Simulation summary

## reaction Ir(MeCp)(cod)* → Ir(cod)* + (MeCp)* on Ir(111) precovered with 5.6 NH per nm², 1.61 nm² cell, cod: 1,5-cyclooctadiene
RPBE//rev-vdW-DF2 results
remark: the layer has a lower arrangement that the search missed; the search may have missed a lower arrangement of the layer; DFT didn't follow the whole path; it binds differently on the clean surface; the clean surface's value is doubtful
energy of the transition state less that on the clean surface, both relative to the gas: 1.36 eV

## α-cristobalite SiO₂(101) surface with 4.9 single silanol groups/nm², reaction O-BH2* + H2O → O-BH(OH)* + H2 (co-reactant's ligand exchange; following O-H* + BH3 → O-BH2* + H2; the grafted B is bonded to one O of the surface), 1.63 nm² supercell
transition-state theory on HSE06-D3(BJ)//r2SCAN+rVV10 results
remark: r2SCAN+rVV10 missed its lab check on barriers
log10 of the rate constant of crossing the barrier in s⁻¹ (from the adsorbed state, 300 °C): 6.0
log10 of the rate constant of crossing the barrier in s⁻¹ (from the adsorbed state, 400 °C): 6.9

## single bismuth adatom on the chlorine-terminated (111) surface of silicon (one chlorine atom per top-layer atom)
transition-state theory on rev-vdW-DF2 results
remark: the same calculation in r2SCAN+rVV10 missed its lab check on barriers; a barrier under about 0.01 eV isn't resolved; the adatom is metastable, as it's lower once it enters or rearranges the surface; the prefactor is assumed, and may be tenfold off; only a scale, as the barrier is under 3 kT
rate per path of hopping in the easiest direction (25 °C): 4.6e+12 s⁻¹
rate per path of hopping in the easiest direction (100 °C): 6.1e+12 s⁻¹
rate per path of hopping in the easiest direction (250 °C): 9.1e+12 s⁻¹
rate per path of hopping in the easiest direction (400 °C): 1.2e+13 s⁻¹

## polar orthorhombic (Pca21) HfO2 with Al on 12.5% of the cation sites and compensating vacancies on 3.12% of the O sites, (001) film at -2% biaxial strain, one quasi-random Hf28Al4O62 cell, uniform polarization reversal with the polar and spacer layers swapping roles
r2SCAN+rVV10 results
remark: this method missed its lab check; a more distorted form of the stress-free polar phase is lower; real films switch at far lower fields
intrinsic coercive field from the path's steepest slope (forward): 6.5 MV/cm
intrinsic coercive field from the path's steepest slope (backward): 6.8 MV/cm

## monoclinic (P21/c) Hf0.5Zr0.5O2 with Y on 6.25% of the cation sites and W on 3.12% of the cation sites, stress-free, one quasi-random Zr15Hf14Y2WO64 cell
DFT-LDA results
remark: not checked against measurements
shortest edge of the pseudocubic cell: 5.080 Å
middle edge of the pseudocubic cell: 5.173 Å
longest edge of the pseudocubic cell: 5.234 Å

## SiBr₂I* → SiBrI* + Br* on Si-terminated ZrSi₂(021) (c < a < b)
harmonic transition-state theory on rev-vdW-DF2 results
remark: this method missed its lab check on barriers; the saddle is mainly another motion than the bond's breaking
log10 of the forward rate constant in s⁻¹ (200 °C): 8.4
log10 of the forward rate constant in s⁻¹ (300 °C): 9.0
log10 of the forward rate constant in s⁻¹ (400 °C): 9.4
log10 of the backward rate constant in s⁻¹ (300 °C, per site at unit coverages): 2.1

## HfO₂ (amorphous, 6.7 surface OH per nm²), surface O atom (bonded to 2 H and Hf; donating 2 H bonds to O; 1.5 Å below the adsorbate-free surface's top heavy atom) beside adsorbed atomic S, θ = 0.84 nm⁻²
r2SCAN ΔSCF on r2SCAN+rVV10 geometries results
remark: its lab check passed, but had no case like this; one small patch, and a learned potential made the glass; a bond of the surface opens
core-level O 1s binding energy (from the vacuum level of the adsorbate-free surface, calibrated to one measured line): 538.05 eV
core-level O 1s binding-energy shift (relative to the substrate's own line): 3.70 eV
initial-state part of the O 1s shift (relative to the substrate's own line): 2.06 eV
final-state (screening) part of the O 1s shift (relative to the substrate's own line): 1.64 eV

## gaseous In(allyl)Me2, name: (allyl)dimethylindium
G0W0@ωB97X-D3(BJ)//ωB97X-D3(BJ) results
binding energy of occupied level 1 (counted from the highest, with levels of like energy grouped): 8.2 eV

## polar orthorhombic ZrO₂ (space group Pca2₁), (011) epitaxial film, 0% biaxial strain, polarization reversal of 32 formula units along the lowest path found without constraints
r2SCAN+rVV10 results
remark: not checked against measurements
switching barrier: 43.2 meV per formula unit

## W vacancy near the interface of a-HfO₂ on single-layer WSe₂, z = 3.2 Å into the ML WSe₂ from interface 2, site with 6 Se nearest neighbours
HSE06+D3(BJ) results
remark: one site in one model; the carrier is trapped on other atoms nearby; this method missed its lab check
effective correlation energy U (charge 0): 0.35 eV

## N on Si's site with added H near the interface of pseudomorphic Si0.75Ge0.25 on Si(001), 0.3 angstroms inside the Si₀.₇₅Ge₀.₂₅ from interface 1
TASK results
remark: one site in one model; shallow levels aren't counted; the passivant doesn't stay bonded at the defect
stable charge across the gap of Si0.75Ge0.25: 0.00 e

## the aqueous conversion of [MoO2(C4H4O5)(OH)(H2O)]⁻ (distorted octahedral, singlet, ligand bound by 1 alcohol O and 1 carboxyl O, protonated at carboxyl O) to [MoO2(C4H4O5)(OH)]⁻ (octahedral, singlet, ligand bound by 1 alcohol O and 2 carboxyl O, protonated at carboxyl O), balanced by liquid water; ligand, in any protonation state: L-malate
PBE0-D3(BJ)/SMD//B3LYP-D4 with no outer waters results
remark: not checked against measurements
standard Gibbs energy change at 25 °C: -9.1 kJ/mol

## Si₄O₅N₂/Si(001), Si atom (bonded to 1 H at 1.48 Å, 1 N at 1.71 Å and 2 Si at 2.32 to 2.33 Å; bonded to the added H; 1.3 Å into the Si from the interface) at interstitial H (charge +1; 0.1 Å into the Si from the interface) in a stack
HSE06 ΔSCF results
remark: atoms' shifts narrowly missed their lab check; one small model of the interface; includes a wider rearrangement of the stack; atoms move off their sites; the frozen core made Si's shifts 12% too large in test molecules
core-level Si 2p binding-energy shift (relative to the same atom without the defect): -0.63 eV

## WSi2 (space group I4/mmm), N trapped at a vacancy of Si, N next to 1 Si and 4 W
r²SCAN results
Bader charge of N: -1.78 e
Bader volume of N: 11.2 Å³

## reaction HfCp(NH)Cl* → HfCpNCl* + H* on Hf/N-terminated HfN(100)
harmonic transition-state theory on optB88-vdW//rev-vdW-DF2 results
remark: the same calculation in rev-vdW-DF2 missed its lab check on barriers; the barrier may be too low, as DFT didn't follow the whole path
log10 of the forward rate constant in s⁻¹ (200 °C): -2.1
log10 of the forward rate constant in s⁻¹ (300 °C): 0.5
log10 of the forward rate constant in s⁻¹ (400 °C): 2.4
log10 of the backward rate constant in s⁻¹ (300 °C, per site at unit coverages): 2.3

## individual Ta adatom on Au(111) at +1.5% (tensile) in-plane biaxial strain
transition-state theory on r2SCAN+rVV10 results
remark: not checked against measurements; the adatom is metastable, as it's lower once it enters or rearranges the surface; the prefactor is assumed, and may be tenfold off; only a scale, as the barrier is under 3 kT
rate per path of exchange with a surface atom (250 °C): 7e+11 s⁻¹
rate per path of exchange with a surface atom (400 °C): 1.7e+12 s⁻¹

## amorphous In-Zn oxide (In:Zn = 2:1), O atom (bonded to 3 In and 1 Zn; 3.87 Å from the defect) at an O vacancy holding one H (charge -1; as H on metal; the missing O was bonded to 4 In; nearest metals In at 2.0 Å, In at 2.2 Å, In at 2.3 Å, In at 2.6 Å and Zn at 3.5 Å)
LAK on r2SCAN geometries results
remark: such values missed their lab check; a learned potential made the glass; it may ionize in a larger cell; metals trap two of the electrons, and in HSE06 such forms are almost never as stable as charge +1; the sign means little, as η is near 1
quadrupole coupling C_Q of ¹⁷O: -2.99 MHz

## SrTiO₃(001) (tetragonal, SrO-terminated), starting from the bare surface, with 0.8 O per square nanometre exchanged for 2 F apiece, 1.21 nm² surface cell
r2SCAN+rVV10 results
mean Bader charge (added F bonded to 2 Sr): -0.86 e
mean F-Sr bond length (added F bonded to 2 Sr): 2.375 Å

## ordered Hf₀.₅Zr₀.₅O₂ (space group Pc, No. 7), Al(Hf)-Ta(Hf) associate, polar orthorhombic phase, Hf and Zr in alternate (001) planes, charge -1, spin 1/2, about C1 symmetry, nucleus: Zr with 7 O at 2.02 to 2.31 Å, 3.43 Å from the atom with the most spin
HSE results
remark: not checked against measurements
quadrupole coupling eQVzz/h of ⁹¹Zr: -26.2 MHz
field-gradient asymmetry η: 0.62

## SiH₃N(C(CH₃)(NCH₃))(CH₃)* → SiH₂N(C(CH₃)(NCH₃))(CH₃)* + H* over NiSi(010), Ni/Si termination, axes b < a < c
rev-vdW-DF2 results
remark: this method missed its lab check; it probably has a faster way to split
activation barrier from the adsorbed reactant: 0.06 eV
energy of the transition state relative to the gas-phase reactant: -2.05 eV

## AB-type thermal ALD of CoSi₂ on Co/Si-terminated CoSi₂(110) (A = Co(iPr-dad)2, B = SiH₂I₂), doses: 10 Pa for 2 s then 100 Pa for 10 s, with 5 s purges, iPr-dad: 1,4-diisopropyl-1,4-diazabutadiene
a mean-field microkinetic model on optB88-vdW//rev-vdW-DF2 (worse than guessing on published processes) results
remark: this model missed its lab check; the model has no sink for the precursor's carbon, so any that stays limits growth; some by-products' volatility is assumed; no growth of CoSi2, with solid Si3N4 favoured; that may be false, as this functional puts deposition too far uphill
net Co growth per cycle (100 °C): 0.00 atoms/nm²
net Si growth per cycle (100 °C): 0.00 atoms/nm²

## Zn-Ti co-doped h-BN-like AlN (8.33% Zn, 8.33% Ti of cation sites), constrained to be planar, Al₄₀Zn₄Ti₄N₄₈ SQS supercell, one configuration, coherent with wurtzite (0001) at -1% biaxial strain
r2SCAN+rVV10 results
remark: not checked against measurements
lattice constant a: 3.106 Å
lattice constant c: 4.518 Å

## rocksalt MgO, Sc(Mg)-Sc(Mg) associate, charge 0, spin 1, about D2h symmetry, nucleus: Mg with 6 O at 2.08 to 2.15 Å, 2.95 Å from the atom with the most spin, mean of 4 alike
r2SCAN on HSE06 geometries results
remark: the isotropic part lacks core polarization
isotropic ²⁵Mg hyperfine coupling a: 0.01 MHz
axial ²⁵Mg hyperfine coupling b (A∥ = a + 2b): -0.23 MHz

## reaction Pt(CH3)2(cod)(g) + 5/2 chd(g) → Pt(s) + 7/2 C6H6(g) + C2H4(g) + C2H2(g) + 11/2 H2(g), chd: 1,3-cyclohexadiene, cod: 1,5-cyclooctadiene
CCSD(T) with measured sublimation enthalpies results
reaction enthalpy at 298 K: 1.93 eV

## O-covered Nb(110) at a coverage of 3.3 O atoms/nm², starting from the clean surface, removal of one surface atom as Nb(g), 0.92 nm² surface cell
rev-vdW-DF2//r2SCAN+rVV10 results
remark: not checked against measurements; an upper bound
removal energy (at the easiest site found, with any ligands taken from the surface): 8.64 eV

## β-Si₃N₄, Ge(Si)-Hf(Si) associate, spin-1/2 center with charge -1 and roughly C1 symmetry
DD-PBE0 on HSE06 geometries results
remark: this charge is never the stable one
net spin on all the Ge atoms: 0.00 electrons
net spin on all the Hf atoms: 0.38 electrons
net spin on all the N atoms: 0.30 electrons
net spin on all the Si atoms: 0.32 electrons

## amorphous ternary oxide containing gallium and zinc in a mole ratio of 2 to 1, O atom (bonded to 3 Ga; 2.79 Å from the defect) at an O vacancy (charge +2; the missing O was bonded to 2 Ga and 1 Zn; nearest metals Ga at 1.9 Å, Ga at 2.2 Å, Zn at 2.5 Å, Ga at 3.4 Å and Ga at 3.5 Å)
HSE06 on r2SCAN geometries results
remark: such values missed their lab check; a learned potential made the glass
quadrupole coupling C_Q of ¹⁷O: 4.41 MHz

## reaction Ru(CH3)Cp(CO)2* → Ru(CH3)Cp(CO)* + CO* on Ru(0001) precovered with 1.9 (Cp) per nm², surface cell area 1.59 nm²
RPBE//rev-vdW-DF2 results
remark: the reactant is unbound in this method, so this means little; the top lies below the separated reactants or products
activation barrier from the adsorbed reactant: -0.01 eV

## gaseous SiClBr, name: bromochlorosilylene
binary-encounter-Bethe (BEB) theory on G0W0 levels//ωB97X-D3(BJ) results
remark: not checked against measurements
total electron-impact ionization cross section at 70 eV: 11.1 Å²
total electron-impact ionization cross section at 100 eV: 10.3 Å²
total electron-impact ionization cross section at 200 eV: 7.66 Å²
total electron-impact ionization cross section at 500 eV: 4.26 Å²
total electron-impact ionization cross section at 1000 eV: 2.52 Å²

## bare rutile SnO₂(110), ordered monolayer of the phosphonic acid C12H11O3P (R-PO(OH)2 → RPO3H* + H*, R = biphenyl-4-yl, H* on a surface anion)
r2SCAN+rVV10 on rev-vdW-DF2 geometries results
remark: not checked against measurements; sensitive to the slab's thickness; a small difference, which magnifies errors; at one density or more, not every molecule is bonded to the surface; at one density or more, protons moved, so the layer isn't quite the equation's product; at one density or more, a proton has passed between the heads, so the equation gives their average form
reaction energy per added molecule (on going from 3.11 to 4.66 per nm², negative if favourable): -1.8 eV

## Dy2O3 (space group Ia-3), interstitial Fe, in the growth that favours it most, with chemical potentials relative to the elements of 0 eV for Fe
r2SCAN with HSE06 band edges results
remark: a lower state may be missing; an unsure finite-size correction; the guest's 4f shell is frozen; not checked against measurements
formation energy with Fermi level at valence band top (charge +5): -5.69 eV
formation energy with Fermi level at valence band top (charge +4): -5.50 eV
formation energy with Fermi level at valence band top (charge +3): -5.09 eV

## amorphous Al₂O₃ with 7.2 F/nm², ligand transfer F* + Ga(NMe2)3 → NMe2* + GaF(NMe2)2, which hands NMe2 to a top Al atom (originally bonded to 2 O and 2 F), 1.11 nm² surface cell
transition-state theory on RPBE//r2SCAN+rVV10 results
remark: r2SCAN+rVV10 missed its lab check on barriers; a higher saddle may lie on the way; one patch of a glass that a learned potential made; the surface is metastable, as it has a lower form
log10 of the rate constant of crossing the barrier in s⁻¹ (from the adsorbed state, 150 °C): -1.5
log10 of the rate constant of crossing the barrier in s⁻¹ (from the adsorbed state, 250 °C): 0.9
log10 of the rate constant of crossing the barrier in s⁻¹ (from the adsorbed state, 350 °C): 2.6